(110)-oriented Co1 Ni2 Zn1 surface (P4/mmm), slab thickness = 3.6 Å by GGA-PBEsol -> calculated band gap 0.00 eV
(110)-oriented C3 Ti2 Zr1 surface (I4/mmm), slab thickness = 8.9 Å by HISS -> calculated band gap 0.00 eV
Mg2Zn2Al, (100) film, about 13 Å thick (on the ordered crystal's own axes), with Pb for the outermost Mg by mBEEF -> calculated band gap 0.00 eV
MgSc4Ag (P4/mmm), (110) surface, 9.2 Å film by HSE -> calculated band gap 0.00 eV
I2 Rb1 (I4/mmm) by HSE -> calculated band gap 2.70 eV
(100)-oriented Cs2 Hg1 Sn1 Te4 surface (I-42m), slab thickness = 9.0 Å by HSE -> calculated band gap 2.07 eV
ordered ZnS0.8Se0.2 (I-4) by revM11 -> calculated band gap 7.80 eV
Ag4 Cu1 Zn5 (P4/mmm) by HISS -> calculated band gap 0.00 eV
(110)-oriented As2 Ca1 Sr1 Zn1 surface (Cmc21), slab thickness = 8.2 Å by HSE -> calculated band gap 1.60 eV
(110)-oriented ordered Zr0.2Ti0.8Fe surface (P4/mmm), slab thickness = 8.4 Å by v2-sregTM -> calculated band gap 0.00 eV
F6 Pd1 Sb1 (Fm-3m) by HSE -> calculated band gap 0.00 eV
GaAl2PSb2 (Cm), (010) surface, 6.3 Å film by r2SCAN+D3(BJ)-ATM -> calculated band gap 0.38 eV
(001)-oriented Pt8 Ta1 surface (I4/mmm), slab thickness = 5.9 Å by SG4 -> calculated band gap 0.00 eV
(11-20)-oriented Br6 Cs1 Mn1 Y1 surface (P312), slab thickness = 7.0 Å by HSE -> calculated band gap 4.81 eV
Ge1 Zr2, (100) slab, ~10 Å thick, outermost Zr replaced by Sc by HSE -> calculated band gap 0.00 eV
tetragonal zircon BiVO4 (I41/amd) by revTPSS -> calculated band gap 2.52 eV